[GFN1-xTB (tight binding)] InGa3P3As (Amm2), uniaxial strain ∥ [001]: +0.5%: lowest optical phonon at the zone centre (negative if imaginary) = 49.29 cm⁻¹
[PBEsol] Al3ScO6 (R-3): lowest optical phonon at the zone centre (negative if imaginary) = 67.66 cm⁻¹, mean electronic relative permittivity = 3.805, long-wavelength refractive index (mean over directions) = 1.951, birefringence (extraordinary less ordinary index) = -0.024
[r2SCAN] InGa3NP2As (Pmm2): lowest optical phonon at the zone centre (negative if imaginary) = 79.06 cm⁻¹
[PBEsol] BaMgAs2 (P-6m2): lowest optical phonon at the zone centre (negative if imaginary) = -37.17 cm⁻¹
[r2SCAN] chalcopyrite InGaP2: lowest optical phonon at the zone centre (negative if imaginary) = 82.24 cm⁻¹, mean lattice thermal conductivity at 300 K = 40.56 W/(m K), lattice thermal conductivity across the c axis at 300 K = 41.96 W/(m K), mean lattice thermal conductivity at 300 K with a single isotope of each element = 41.52 W/(m K)
[r2SCAN] SrAlGaB2O7 (R3), (0001) biaxial strain, ε_∥ = +3%, ε_⊥ = 0: lowest optical phonon at the zone centre (negative if imaginary) = 58.30 cm⁻¹
[PET-MAD-S 1.6 (machine-learned potential)] KGaSi (P6_3/mmc): lowest optical phonon at the zone centre (negative if imaginary) = 56.28 cm⁻¹
[PET-OMAD-S+D3(BJ) (machine-learned potential)] Mg2GeSiN4 (I-4): lowest optical phonon at the zone centre (negative if imaginary) = 264.1 cm⁻¹
[B3LYP] Li2SnSe3 (Imm2): lowest optical phonon at the zone centre (negative if imaginary) = 59.54 cm⁻¹
[PET-MAD-S 1.6 (machine-learned potential)] HfTa2W3C6 (P4/mmm): lowest optical phonon at the zone centre (negative if imaginary) = -63.21 cm⁻¹
[r2SCAN] Mg2CdO3 (P-3m1), at p = 6 GPa: lowest optical phonon at the zone centre (negative if imaginary) = 141.6 cm⁻¹, mean lattice thermal conductivity at 300 K = 14.06 W/(m K), lattice thermal conductivity across the c axis at 300 K = 15.43 W/(m K), mean lattice thermal conductivity at 300 K with a single isotope of each element = 14.68 W/(m K)
[r2SCAN] NbMo4Si (Amm2): lowest optical phonon at the zone centre (negative if imaginary) = 106.9 cm⁻¹